First-principles data

hafnia in Pca2_1, No. 29 by PBEsol => electron polaron level depth from the polaron equations 1.12 eV, max. atomic displacement (electron polaron) 0.260 Å, rms radius of the self-trapped electron 3.1 Å, electron self-trapping energy EST (ab initio polaron equations) 0.31 eV, hole polaron level depth ε_pol − E_VBM from the first-principles polaron equations 1.79 eV, largest single-atom displacement induced by the self-trapped hole (STH) 0.17 Å
TiZrCa2Ge2O10 in P-1, No. 2 by r2SCAN => lattice thermal conductivity along the a axis at 300 K from the Boltzmann transport equation with r2SCAN 3.10 W/m-K, BTE-calculated b-direction phonon thermal conductivity κph at 300 K in r2SCAN 3.63 W/m-K, κL along c at 300 K (r2SCAN-BTE) 2.98 W/m-K, Λ50 at 300 K (phonon BTE, r2SCAN) 12.7 nm, isotopically pure average lattice thermal conductivity at 300 K (r2SCAN, BTE) 3.28 W/m-K, fractional four-phonon contribution to the inverse lifetime of heat-carrying phonons at 300 K from Boltzmann transport theory at the r2SCAN level 11.4 %
Hg2GeSiAs4 in I-4, (123) surface by PBEsol => surface energy γ 0.6 J m-2
CuPt-ordered AlGaAs2 by r2SCANh (remark: without LO-TO splitting) => highest-frequency Γ mode without LO–TO splitting 368 1/cm